Simulation summary

At the rev-vdW-DF2 level, the surface reaction AlH(CH3)2Br_ads → AlH(CH3)2_ads + Br_ads on Al3Sc(111), Al/Sc termination (remark: this method missed its lab check; no saddle, as the path falls straight to the products; the top lies below the separated reactants or products) shows an energy of the highest point on the proposed path relative to the adsorbed reactant of -0.03 eV.
At the GGA-PBEsol level, D024 Pd3Ti (r²SCAN geometry) shows a ballistic conductance per unit area across the (0001) plane of 0.225 ×10¹⁵ S/m², a ballistic conductance per unit area across the (10-10) plane of 0.165 ×10¹⁵ S/m², a ballistic conductance per unit area across the (11-20) plane of 0.166 ×10¹⁵ S/m² and a ballistic conductance per unit area across the (10-11) plane of 0.179 ×10¹⁵ S/m².
At the r²SCAN level, an In atom (bonded to 5 O; 2.72 Å from the defect) at interstitial H (charge -1; as a hydroxyl; nearest metals Ga at 2.4 Å, Zn at 2.6 Å, In at 2.7 Å, In at 2.7 Å and Zn at 3.0 Å) in a-In–Ga–Zn–O with cation ratio In:Ga:Zn = 1:3:6 (remark: such values missed their lab check, which had only other elements; a learned potential made the glass; metals trap two of the electrons, and in HSE06 such forms are almost never as stable as charge +1) shows a ¹¹⁵In nuclear quadrupole coupling constant (C_Q) of 241 MHz and an asymmetry parameter of the nuclear quadrupole interaction of 0.71.
At the r²SCAN level, Zr_{i} in monoclinic O2Zr (P2_1/c) (charge state +4) shows a mean Bader charge on 2 O atoms at 4.0 Å from the defect centre of -1.29 e and a Q_O (Bader, single atom at r = 4.4 Å from the defect centre) of -1.32 e.
At the HSE06 band edges on the r2SCAN+rVV10 line-up level, a short-circuited V(001)/BaTiO3(001)/V(001) capacitor with a tetragonal P4mm film (TiO2-terminated film of 17 cation planes, bcc V electrodes coherently strained to the film, sharp interfaces, monodomain) (remark: this method missed its lab check; the electrode is strained by up to 5.9%; carriers spilled into the film in r2SCAN+rVV10, so barriers and fields reflect a pinned band edge, not the interface) shows an n-type SBH (polarization away from the interface) of 0.41 eV, an electron Schottky barrier height with polarization pointing toward the interface of 0.19 eV, a hole barrier height for polarization directed away from the interface of 2.91 eV and a Φ_p (P pointing toward the interface) of 3.13 eV.
At the scalar-relativistic PBE0 level, a single gas-phase pair of neutral Fe and Tc atoms (head-on approach along the lowest potential curve found, at the stated c.m. energy) (remark: not checked against measurements) shows a distance of closest approach r_0 at E = 1000 eV of 0.598 Å and a distance of closest approach r_0 at E = 3000 eV of 0.4185 Å.
At the r2SCAN+rVV10 level, the reaction HfCl4 → HfCl3* + Cl* on amorphous TiO2 with 4.1 OH per nm² (1.46 nm² cell) (remark: one patch of a glass that a learned potential made) shows a d_TS(Hf–O) of the bond formed in the reaction of 2.08 Å, a d_TS(Cl–Ti) of the bond formed in the reaction of 2.31 Å, a d_TS(Hf–Cl) of the bond cleaved in the reaction of 3.27 Å and a lower bound on the imaginary frequency of the transition state of 50 1/cm.
At the rev-vdW-DF2 level, CHNH2* → CNH2* + H* on Ni(111) (remark: not checked against measurements) shows a reaction energy for separately adsorbed reactants and products of -0.67 eV.
According to B3LYP-D4/C-PCM, the intermediate in the aqueous cleavage of the Si-O bond of Si(CH3)(OH)2-OSi(OH)3 (a cluster model of a low-k organosilicate) by H3PO4 (3 further explicit waters, etchant at 1 mol/L, associative path; at this point: adduct) has a Si–O_LG distance (LG: leaving group) of 1.693 Å.
According to rev-vdW-DF2, freestanding 1T-HfS2 monolayer with one Pt adatom has a stable defect charge q (E_F = midgap) of 0.00 e.
According to B2GP-PLYP-D3(BJ)//ωB97X-D3(BJ), the OH⁻ + TaO(OH)2 fragmentation channel in DEA to gaseous TaO(OH)3 (remark: not checked against measurements) has a thermochemical threshold at 0 K of 3.79 eV.
At the rev-vdW-DF2//r2SCAN+rVV10 level, the reaction N-H* + MoO2Cl2 → N-MoO2Cl* + HCl (first ligand exchange) on GaN(10-10) with NH2 on every surface Ga and H on every surface N, one per atom (surface cell area 0.99 nm²) (remark: not checked against measurements) shows an adsorption energy prior to reaction, negative for binding of -1.44 eV, a net reaction energy including product desorption, from separated reactants to separated products of -0.02 eV, a reaction energy ΔE, separated reactants → separated products, at the most favorable site found of -0.38 eV, a reaction energy to the adsorbed product state, referenced to the separated reactants, before desorption of -1.51 eV and a product desorption energy of 1.48 eV.